[DD-RSH-CAM] sphalerite-type cadmium(II) telluride, Pd_{Cd}: shortest Pd–Te bond length, q = +1 = 2.65 angstrom, off-center displacement of Pd (charge state +1) = 0.08 angstrom, shortest Pd–Te bond length, q = 0 = 2.68 angstrom, off-center displacement of Pd (charge state 0) = 0.15 angstrom, shortest Pd–Te bond length, q = -1 = 2.69 angstrom, off-center displacement of Pd (charge state -1) = 0.01 angstrom